DFT results

Within r2SCAN+rVV10//rev-vdW-DF2, Rh5Si3 (Pbam, #55) is found to have a formation energy per atom of -0.78 eV atom⁻¹.